Q: What does r²SCAN+rVV10 give for KGeAs [P63mc]?
A: The computed min. direct gap is 0.69 eV.

Q: What does HSE give for La₂Al₂GeS₈ [Cmc2₁]?
A: The computed min. direct gap is 3.00 eV and the computed energy gap including spin-orbit interaction is 2.81 eV.

Task: estimate the r²SCAN+U result for La2MnSnO6 [R-3].
Answer: computed min. direct gap 2.63 eV and computed energy gap including spin-orbit interaction 2.64 eV

Task: estimate the HSE result for orthoferrite EuFeO₃ [Pnma].
Answer: computed min. direct gap 2.39 eV

Q: What does HSE give for CuFe₂O₄ [P4₁22]?
A: The computed min. direct gap is 3.12 eV.

Q: What does GW (G0W0@r²SCAN) give for Zn₃(AsO₄)₂·8H₂O [C2/m]?
A: The computed min. direct gap is 6.84 eV, the quasiparticle renormalization factor Z at the VBM is 0.80, the quasi-particle pole strength at the conduction band bottom is 0.85, the computed energy gap including spin-orbit interaction is 6.65 eV and the computed smallest direct gap including spin–orbit coupling (SOC) is 6.84 eV.

Task: estimate the r²SCAN+U+rVV10 result for FeBr₂ [Ibam].
Answer: computed min. direct gap 2.94 eV

Q: What does HSE give for PbPdTeO6 [P-31c]?
A: The computed min. direct gap is 2.66 eV, the computed energy gap including spin-orbit interaction is 2.22 eV and the computed smallest direct gap including spin–orbit coupling (SOC) is 2.61 eV.

Task: estimate the HSE result for kieserite-type MgSeO₄·H₂O.
Answer: computed min. direct gap 5.88 eV and computed energy gap including spin-orbit interaction 5.88 eV

Task: estimate the HSE result for Na₃La₂HoSe₆ [C2/m] (remark: 4f levels left out).
Answer: computed min. direct gap 3.07 eV

Task: estimate the HSE result for KAu(NO3)4 [P21/c].
Answer: computed min. direct gap 3.90 eV, computed energy gap including spin-orbit interaction 3.93 eV and computed smallest direct gap including spin–orbit coupling (SOC) 3.94 eV

Q: What does HSE give for KPb2MoF8 [P2/m]?
A: The computed min. direct gap is 3.55 eV.

Task: estimate the HSE result for C₅H₉NO₃S [P1̄].
Answer: computed min. direct gap 3.88 eV and computed energy gap including spin-orbit interaction 3.76 eV

Task: estimate the GW (G0W0@r²SCAN) result for Ca3Al2P4 [C2/c].
Answer: computed min. direct gap 2.36 eV, quasiparticle renormalization factor Z at the VBM 0.76 and quasi-particle pole strength at the conduction band bottom 0.78

Q: What does r²SCAN give for Na₂LiNpS₄ [P2/m]?
A: The computed min. direct gap is 0.93 eV and the computed energy gap including spin-orbit interaction is 0.83 eV.

Q: What does HSE give for KAs₄O₆Br [P6/mmm]?
A: The computed min. direct gap is 4.60 eV and the computed energy gap including spin-orbit interaction is 4.25 eV.